With r²SCAN, we obtain for Cr2Be in #140 a shear modulus of 95 GPa and a Young's modulus of 209 GPa.